Computed values

compound & space group & system & method & remark & result \\
\hline
hafnium zirconium platinum germanide HfZr2Pt4Ge4 & Immm & at p = 8 GPa & DFT (r2SCAN) & doubtful: the average over energy may be far from the value at the Fermi level itself, and can even change the other way & density of states within about 0.4 eV of the Fermi level 0.290 states/eV per atom \\
HfSb2 & Pnma & - & LAK & - & density of states within about 0.4 eV of the Fermi level 0.205 states/eV per atom \\
ZrNH & P4_2/mmc & - & DFT (r2SCAN) & - & density of states within about 0.4 eV of the Fermi level 0.116 states/eV per atom; energy relative to the F-43m order 270.0 meV/atom \\
Ti6MoAl5 intermetallic & Cmmm & - & DFT-PBEsol & - & density of states within about 0.4 eV of the Fermi level 0.916 states/eV per atom \\
Ti3TaNb2GeSi2 & Amm2 & - & DFT-PBEsol & - & density of states within about 0.4 eV of the Fermi level 0.779 states/eV per atom \\
Ta2Nb2S5Se3 & P3m1 & at p = 3 GPa & HSE06+D3(BJ) & - & density of states within about 0.4 eV of the Fermi level 0.393 states/eV per atom \\
lithium scandium palladium germanide LiScPdGe & P-43m & -1.5% equibiaxial strain in (111) & hybrid DFT (HSE06) & - & density of states within about 0.4 eV of the Fermi level 0.341 states/eV per atom \\
gold indium germanide Au6InGe & Cmmm & - & MGGAC & - & density of states within about 0.4 eV of the Fermi level 0.320 states/eV per atom \\